Calculated properties

## amorphous InGaZnO4, O atom (bonded to 1 In, 1 Ga and 2 Zn at 1.81 to 2.58 Å), defect-free, quenched sample 3
HSE06 on r2SCAN geometries results
remark: such values missed their lab check; a learned potential made the glass
¹⁷O quadrupolar coupling constant C_Q: -3.56 MHz